organosilicate glass (SiCOH) with one methyl group to three Si (modelled as Si30C10O55H30), one NO molecule, at one cell's bottleneck, centred 1.45 Å from the nearest atom of the undisturbed glass, closest contact N to H 2.37 Å; rev-vdW-DF2 on r2SCAN+rVV10 geometries (remark: not checked against measurements; the glass is a bond-switching model; the search can miss sites where the gas takes an electron or reacts); permeation activation energy E<sub>P</sub> (maximum along the most favorable pathway through the glass, measured from the free gas): 0.57 eV
fluorosilicate glass (SiOF) with 7% F (modelled as Si36F8O68), one Cl2 molecule, at one cell's bottleneck, in a ring of 12 Si and 12 O atoms, centred 2.47 Å from the nearest atom of the undisturbed glass, closest contact Cl to F 2.77 Å; r2SCAN+rVV10 (remark: not checked against measurements; the glass is a bond-switching model); permeation activation energy E<sub>P</sub> (maximum along the most favorable pathway through the glass, measured from the free gas): 0.38 eV; E<sub>a</sub> for diffusion (highest transition state on the easiest route through the glass vs. the most stable site): 0.92 eV; ZPE-corrected minus uncorrected permeation barrier: 0.03 eV
amorphous SiO2, one He atom, at one cell's bottleneck, in a ring of 7 Si and 7 O atoms, centred 2.29 Å from the nearest atom of the undisturbed glass, closest contact He to O 2.38 Å; r2SCAN+rVV10 (remark: not checked against measurements; a learned potential made the glass); permeation activation energy E<sub>P</sub> (maximum along the most favorable pathway through the glass, measured from the free gas): 0.18 eV; E<sub>a</sub> for diffusion (highest transition state on the easiest route through the glass vs. the most stable site): 0.22 eV; ZPE-corrected minus uncorrected permeation barrier: 0.04 eV
PSG with a 1:8 P:Si atomic ratio (modeled as Si<sub>32</sub>P<sub>4</sub>O<sub>74</sub>), one Kr atom, in the ring of 9 Si and 9 O forming one cell's limiting constriction, whose centre lies 1.37 Å from the nearest atom of the undistorted network, shortest contact 2.73 Å for Kr···O; r2SCAN+rVV10 (remark: not checked against measurements; the glass is a bond-switching model); permeation activation energy E<sub>P</sub> (maximum along the most favorable pathway through the glass, measured from the free gas): 1.50 eV; E<sub>a</sub> for diffusion (highest transition state on the easiest route through the glass vs. the most stable site): 1.82 eV; ZPE-corrected minus uncorrected permeation barrier: 0.02 eV
B- and P-doped silica glass with B:P:Si = 3:2:14 (simulated as Si<sub>28</sub>B<sub>6</sub>P<sub>4</sub>O<sub>75</sub>), one triplet O2 molecule, at one cell's bottleneck, in a ring of 5 Si, 1 B, 1 P and 7 O atoms, centred 1.99 Å from the nearest atom of the undisturbed glass, closest contact O to O 2.50 Å; r2SCAN on r2SCAN+rVV10 geometries (remark: not checked against measurements; the glass is a bond-switching model; the search can miss sites where the gas takes an electron or reacts); permeation activation energy E<sub>P</sub> (maximum along the most favorable pathway through the glass, measured from the free gas): 0.71 eV; E<sub>a</sub> for diffusion (highest transition state on the easiest route through the glass vs. the most stable site): 0.74 eV
glassy HfSiO<sub>4</sub>, one triplet O2 molecule, at the diffusion bottleneck of one model cell, within a ring of 3 hafnium, 4 silicon and 7 oxygen atoms, centred 1.56 Å from the nearest atom of the undistorted glass, with a closest contact of 2.44 Å between O and O; r2SCAN on r2SCAN+rVV10 geometries (remark: not checked against measurements; a learned potential made the glass; the search can miss sites where the gas takes an electron or reacts); permeation activation energy E<sub>P</sub> (maximum along the most favorable pathway through the glass, measured from the free gas): 1.71 eV; E<sub>a</sub> for diffusion (highest transition state on the easiest route through the glass vs. the most stable site): 1.80 eV
organosilica glass (SiCOH) with equimolar CH3 and Si (model composition Si<sub>22</sub>C<sub>22</sub>O<sub>33</sub>H<sub>66</sub>), one HCl molecule, bottleneck of one cell, d(center–nearest atom) = 1.96 Å in the unperturbed host, guest–host d<sub>min</sub> = 1.68 Å for H···O; PBE0-D3(BJ) on r2SCAN+rVV10 geometries (remark: not checked against measurements; the glass is a bond-switching model; one of the path's saddles is unconfirmed, so the barrier may be too low; a lower path may be missing); permeation activation energy E<sub>P</sub> (maximum along the most favorable pathway through the glass, measured from the free gas): 0.04 eV; E<sub>a</sub> for diffusion (highest transition state on the easiest route through the glass vs. the most stable site): 0.47 eV
glassy ZrO<sub>2</sub>, one Kr atom; PBE0-D3(BJ) on r2SCAN+rVV10 geometries (remark: not checked against measurements; a learned potential made the glass; may be too low, as a cell with no path isn't counted; in some cells a lower path may be missing, or one of the path's saddles is unconfirmed, so the barrier may be too low); activation energy for permeation, from the gas phase to the top of the easiest path through the glass (median of 4 cells): 5.94 eV; overall diffusion barrier along the optimal minimum-energy path (MEP) through the glass, referenced to the lowest-energy site (4-cell median): 3.93 eV
a-Si:H with 10 at.% H (H<sub>12</sub>Si<sub>108</sub> model), one NH3 molecule; rev-vdW-DF2 on r2SCAN+rVV10 geometries (remark: not checked against measurements; a learned potential made the glass; for the intact gas, which may also react with the glass; in some cells the gas only turns or shifts at the saddle, or the barrier is only a lower bound for its path, or a lower path may be missing, or the top is approximate, as no saddle converged, or what the saddle joins is unconfirmed, or another electronic state may be lower); activation energy for permeation, from the gas phase to the top of the easiest path through the glass (median of 5 cells): 2.50 eV
porous carbon-doped oxide (SiCOH) with a methyl-to-silicon ratio of 2:3 (Si<sub>27</sub>C<sub>18</sub>O<sub>45</sub>H<sub>54</sub> supercell), one HCl molecule, closest guest–host pair H···H at 2.27 Å, in one cell's bottleneck centred 2.37 Å from the nearest atom of the glass without the guest; r2SCAN on r2SCAN+rVV10 geometries (remark: not checked against measurements; the glass is a bond-switching model; a lower path may be missing); permeation activation energy E<sub>P</sub> (maximum along the most favorable pathway through the glass, measured from the free gas): -0.08 eV; E<sub>a</sub> for diffusion (highest transition state on the easiest route through the glass vs. the most stable site): 0.21 eV
glassy TiO<sub>2</sub>, one H2 molecule, in the ring of 5 Ti and 5 O forming one cell's limiting constriction, whose centre lies 1.83 Å from the nearest atom of the undistorted network, shortest contact 1.97 Å for H···O; r2SCAN+rVV10 (remark: not checked against measurements; a learned potential made the glass; for the intact gas, which may also react with the glass); permeation activation energy E<sub>P</sub> (maximum along the most favorable pathway through the glass, measured from the free gas): 1.56 eV; E<sub>a</sub> for diffusion (highest transition state on the easiest route through the glass vs. the most stable site): 1.37 eV; ZPE-corrected minus uncorrected permeation barrier: 0.19 eV
glassy Al<sub>2</sub>SiO<sub>5</sub>, one triplet O2 molecule, at one cell's bottleneck, in a ring of 2 Al, 3 Si and 5 O atoms, centred 1.64 Å from the nearest atom of the undisturbed glass, closest contact O to Al 2.01 Å; PBE0-D3(BJ) on r2SCAN+rVV10 geometries (remark: not checked against measurements; a learned potential made the glass; the search can miss sites where the gas takes an electron or reacts); permeation activation energy E<sub>P</sub> (maximum along the most favorable pathway through the glass, measured from the free gas): 2.97 eV; E<sub>a</sub> for diffusion (highest transition state on the easiest route through the glass vs. the most stable site): 2.28 eV
glassy Si<sub>4</sub>O<sub>5</sub>N<sub>2</sub>, one CH4 molecule, at the bottleneck of a single glass model, ring made of 9 Si, 2 N and 7 O, centered 1.94 Å from the nearest atom of the undeformed glass, closest gas–glass pair H–N at 2.05 Å; PBE0-D3(BJ) on r2SCAN+rVV10 geometries (remark: not checked against measurements; a learned potential made the glass); permeation activation energy E<sub>P</sub> (maximum along the most favorable pathway through the glass, measured from the free gas): 2.73 eV; E<sub>a</sub> for diffusion (highest transition state on the easiest route through the glass vs. the most stable site): 2.65 eV
amorphous Si2N2O, one He atom, at one cell's bottleneck, in a ring of 6 Si, 5 N and 1 O atoms, centred 1.97 Å from the nearest atom of the undisturbed glass, closest contact He to O 2.09 Å; rev-vdW-DF2 on r2SCAN+rVV10 geometries (remark: not checked against measurements; a learned potential made the glass); permeation activation energy E<sub>P</sub> (maximum along the most favorable pathway through the glass, measured from the free gas): 0.82 eV; E<sub>a</sub> for diffusion (highest transition state on the easiest route through the glass vs. the most stable site): 0.89 eV
hydrogenated amorphous SiCN with 21 atomic percent hydrogen (simulated as Si<sub>46</sub>N<sub>32</sub>C<sub>26</sub>H<sub>28</sub>), one CH4 molecule, one simulation cell's bottleneck, Si8C4N4 ring, centered 1.51 Å from the closest atom of the pristine glass, closest contact H···H = 1.81 Å; r2SCAN on r2SCAN+rVV10 geometries (remark: not checked against measurements; the glass is a bond-switching model; for the intact gas, which may also react with the glass); permeation activation energy E<sub>P</sub> (maximum along the most favorable pathway through the glass, measured from the free gas): 2.74 eV; E<sub>a</sub> for diffusion (highest transition state on the easiest route through the glass vs. the most stable site): 2.85 eV
SiCO glass without hydrogen (carbon content 9 at.%, represented by Si<sub>42</sub>C<sub>10</sub>O<sub>64</sub>), one CO2 molecule; PBE0-D3(BJ) on r2SCAN+rVV10 geometries (remark: not checked against measurements; the glass is a bond-switching model; for the intact gas, which may also react with the glass; in some cells one of the path's saddles is unconfirmed, so the barrier may be too low); activation energy for permeation, from the gas phase to the top of the easiest path through the glass (median of 5 cells): 0.43 eV; overall diffusion barrier along the optimal minimum-energy path (MEP) through the glass, referenced to the lowest-energy site (5-cell median): 0.90 eV